First-principles data

Task: estimate the r²SCAN result for the (011) surface of NbW9 in P-1, triclinic.
Answer: work function φ 4.34 eV

Q: What does r²SCAN give for the (310) surface of Lu2Hf4Ga3C3 in Cmcm, orthorhombic?
A: The work function φ is 3.76 eV.

Task: estimate the r²SCAN result for the (001) surface of T2-Ta5SiB2.
Answer: work function φ 4.57 eV

Q: What does r²SCAN give for the (221) surface of HoNi4Al in Cmmm, orthorhombic (spin-paired calculation)?
A: The work function φ is 3.93 eV.

Q: What does r²SCAN give for the (110) surface of Zr3NbO in Pm-3m, cubic?
A: The work function φ is 3.08 eV.

Task: estimate the r²SCAN result for the (10-10) surface of Hf6PtSb2 in P-62m, hexagonal.
Answer: work function φ 4.13 eV

Task: estimate the r²SCAN result for the (110) surface of Ta4Ga2N in P4/mmm, tetragonal.
Answer: work function φ 3.78 eV

Task: estimate the r²SCAN result for the (0001) surface of Ti3Hg3B4 in P-3m1, trigonal.
Answer: work function φ 4.37 eV

Task: estimate the r²SCAN result for the (01-17) surface of V4N in P3_121, trigonal.
Answer: work function φ 4.16 eV

Task: estimate the r²SCAN result for the (100) surface of Zr3P in P4_2/n, tetragonal.
Answer: work function φ 3.34 eV

Task: estimate the r²SCAN result for the (210) surface of PaHfN2 in P4/mmm.
Answer: work function φ 2.95 eV

Q: What does r²SCAN give for the (01-12) surface of Ni3InSn in R-3m, rhombohedral (spin-paired calculation)?
A: The work function φ is 4.63 eV.

Task: estimate the r²SCAN result for the (100) surface of rock-salt hafnium nitride.
Answer: work function φ 2.11 eV
In the lab, HfN (Fm-3m) shows a work function of 3.7 eV.

Q: What does r²SCAN give for the (01-12) surface of mu-phase Ta6Ni7?
A: The work function φ is 4.35 eV.

Q: What does r²SCAN give for the (131) surface of ZrNi2Be3 in Cmmm, orthorhombic (spin-paired calculation)?
A: The work function φ is 4.28 eV.

Q: What does r²SCAN give for the (210) surface of TiRhAs in Pnma, orthorhombic?
A: The work function φ is 4.37 eV.